Computed values

Mo(110), with half a layer of O in threefold hollows (2×1), RuO4 adsorbed, 1.12 nm² cell / optB88-vdW//r2SCAN+rVV10 (remark: not checked against measurements; includes a rearrangement of the surface; the adsorbed molecule has a nearly broken bond) / non-dissociative adsorption energy (negative if bound) -6.40 eV
am-SiO₂ with a surface OH concentration of 4.1 per nm², N atom (in a molecule with no bond to the surface; bonded to 2 C and Ta; accepting an H bond from O) of intact adsorbed Ta(NMe2)5, coverage 0.69 per nm² / PBEsol ΔSCF on r2SCAN+rVV10 geometries (remark: not checked against measurements; one small patch, and a learned potential made the glass; the surface is metastable, as it has a lower form; at best metastable, as a reacted form is lower) / core-level N 1s binding-energy shift (relative to N bonded to 2 C and Ta in gaseous Ta(NMe2)5, 1.45, 1.45 and 1.98 Å from its heavy neighbours) 0.34 eV